Computed values

orthorhombic GaInTe3 [Cmc21], ε_[100] = +3%, uniaxial by rVV10 (remark: without LO-TO splitting) -> top zone-centre optical mode 209 cm-1
tetragonal Al2Ga2B3Sb7 [I-4m2] by PBEsol (remark: without LO-TO splitting) -> top zone-centre optical mode 513 cm-1
Hg3Ga3Te2SeI3 [P31m] by BLYP+D3 (remark: without LO-TO splitting) -> top zone-centre optical mode 256 cm-1
tetragonal CoTa2 [I4/mcm], -1% (001) biaxial strain by r2SCAN (remark: without LO-TO splitting) -> top zone-centre optical mode 325 cm-1
monoclinic ZnMgCs2STe2 [Cm] by r2SCAN (remark: without LO-TO splitting) -> top zone-centre optical mode 383 cm-1
KSnAs [P3m1] by PBEsol (remark: without LO-TO splitting) -> top zone-centre optical mode 212 cm-1
BrCl [Cmcm], +1% biaxial strain in the (100) plane, other dimensions held by HSE06+D3 (remark: without LO-TO splitting) -> top zone-centre optical mode 298 cm-1
SrAgIn2Sn [I4mm] by SevenNet-0 (machine-learned potential) (remark: without LO-TO splitting) -> top zone-centre optical mode 146 cm-1